DFT results

| compound | case | functional | remark | BE(Ir 4f7/2) relative to the Fermi edge with single-line experimental calibration [eV] | Ir 4f7/2 binding energy shift relative to the substrate peak [eV] |
|---|---|---|---|---|---|
| uncovered (111) face of iridium | surface Ir atom (bonded to 9 Ir, and to O of the adsorbate; level with the adsorbate-free surface's top heavy atom) beside reacted WOCl4 (split into Cl3OW (on Ir) and Cl (on Ir)), θ = 0.98 nm⁻² | PBEsol ΔSCF on r²SCAN+rVV10 geometries | its lab check passed, but had no case like this; other products may be lower | 60.72 | -0.09 |